Simulation summary

Q: What does PBE give for the (001) surface of MoFeSi$_{2}$ (space group P2$_{1}$) (4.7 Å film)?
A: The mean density of states in a window of roughly ±0.2 eV centred on E$_{F}$ is 0.887 states/eV per atom, the spin polarization P close to the Fermi level is -31.58 % and the largest on-site spin moment is 1.837 μ_B.

Task: estimate the PBE result for the (10$\bar{1}$0) surface of Cr$_{2}$C (space group P$\bar{3}$m1) (12.1 Å film) (remark: doubtful).
Answer: mean density of states in a window of roughly ±0.2 eV centred on E$_{F}$ 0.933 states/eV per atom

Q: What does PBEsol give for a (11-20) film of HfNbC2 (about 8 Å thick ({110} on the underlying cubic axes), with V for the outermost Nb)?
A: The mean density of states in a window of roughly ±0.2 eV centred on E$_{F}$ is 0.301 states/eV per atom.

Task: estimate the PBEsol result for a (100) film of IrW (about 11 Å thick, with Ni for the outermost Ir).
Answer: mean density of states in a window of roughly ±0.2 eV centred on E$_{F}$ 0.780 states/eV per atom

Task: estimate the PBEsol result for the (001) surface of FeNi (space group C2/m) (4.3 Å film).
Answer: mean density of states in a window of roughly ±0.2 eV centred on E$_{F}$ 1.057 states/eV per atom, spin polarization P close to the Fermi level -67.22 % and largest on-site spin moment 2.874 μ_B

Q: What does r2SCAN give for the (100) surface of Mo$_{5}$Nb (space group P2/m) (8.3 Å film)?
A: The mean density of states in a window of roughly ±0.2 eV centred on E$_{F}$ is 0.742 states/eV per atom.

Task: estimate the r2SCAN+D4 result for the (111) surface of alpha′-Ag3In (space group Pm-3m) (7.3 Å film).
Answer: mean density of states in a window of roughly ±0.2 eV centred on E$_{F}$ 0.407 states/eV per atom

Q: What does PBE give for the (100) surface of WAs2 (space group C2/m) (4.0 Å film)?
A: The mean density of states in a window of roughly ±0.2 eV centred on E$_{F}$ is 0.601 states/eV per atom.

Q: What does LDA give for a sheet of NbSSe (space group P3m1) (2 layers)?
A: The mean density of states in a window of roughly ±0.2 eV centred on E$_{F}$ is 0.627 states/eV per atom.

Q: What does LDA give for the (100) surface of WNbSi$_{4}$ (space group C2/m) (8.0 Å film)?
A: The mean density of states in a window of roughly ±0.2 eV centred on E$_{F}$ is 0.580 states/eV per atom.

Q: What does PBE give for the (100) surface of CuTi (space group Pnma) (5.2 Å film)?
A: The mean density of states in a window of roughly ±0.2 eV centred on E$_{F}$ is 1.600 states/eV per atom.

Task: estimate the PBE result for the (100) surface of NiCoTiSi$_{2}$ (space group I$\bar{4}$m2) (3.6 Å film).
Answer: mean density of states in a window of roughly ±0.2 eV centred on E$_{F}$ 0.809 states/eV per atom

Task: estimate the PBE+SOC result for a (100) film of MoWSi$_{4}$ (about 8 Å thick ({001} on the underlying tetragonal axes), with Al for the outermost Si).
Answer: mean density of states in a window of roughly ±0.2 eV centred on E$_{F}$ 0.745 states/eV per atom

Q: What does WC give for the (110) surface of Ni$_{3}$Pd (space group Pmmm) (8.3 Å film)?
A: The mean density of states in a window of roughly ±0.2 eV centred on E$_{F}$ is 1.717 states/eV per atom, the spin polarization P close to the Fermi level is -82.26 % and the largest on-site spin moment is 0.753 μ_B.

Task: estimate the LDA result for the (110) surface of HgCo$_{2}$Ti (space group Fm$\bar{3}$m) (4.3 Å film).
Answer: mean density of states in a window of roughly ±0.2 eV centred on E$_{F}$ 1.120 states/eV per atom

Task: estimate the LDA result for a sheet of TaSSe (space group R3m) (4 layers).
Answer: mean density of states in a window of roughly ±0.2 eV centred on E$_{F}$ 0.763 states/eV per atom

Q: What does PBEsol give for NiHfSi$_{2}$ (space group Pmn2$_{1}$)?
A: The mean density of states in a window of roughly ±0.2 eV centred on E$_{F}$ is 0.280 states/eV per atom.

Task: estimate the PBE result for the (10$\bar{1}$0) surface of NiAs-type BiRh (space group P6$_{3}$/mmc) (10.9 Å film).
Answer: mean density of states in a window of roughly ±0.2 eV centred on E$_{F}$ 0.507 states/eV per atom

Q: What does PBEsol give for Y$_{2}$La (space group P$\bar{6}$m2)?
A: The mean density of states in a window of roughly ±0.2 eV centred on E$_{F}$ is 1.820 states/eV per atom.

Task: estimate the PW91 result for the (001) surface of C49 HfSi2 (space group Cmcm) (7.3 Å film).
Answer: mean density of states in a window of roughly ±0.2 eV centred on E$_{F}$ 0.372 states/eV per atom

Q: What does LDA give for Ga3NAs2 (space group P3m1)?
A: The mean density of states in a window of roughly ±0.2 eV centred on E$_{F}$ is 0.093 states/eV per atom.

Q: What does r2SCAN+D3(BJ) give for the (0001) surface of dhcp Ag (16.3 Å film)?
A: The mean density of states in a window of roughly ±0.2 eV centred on E$_{F}$ is 0.276 states/eV per atom.

Q: What does PBEsol give for the (110) surface of CuAu-type PtNi (5.7 Å film)?
A: The mean density of states in a window of roughly ±0.2 eV centred on E$_{F}$ is 1.752 states/eV per atom, the spin polarization P close to the Fermi level is -37.58 % and the largest on-site spin moment is 0.811 μ_B.

Task: estimate the PBEsol result for the (110) surface of α-Al (8.5 Å film).
Answer: mean density of states in a window of roughly ±0.2 eV centred on E$_{F}$ 0.542 states/eV per atom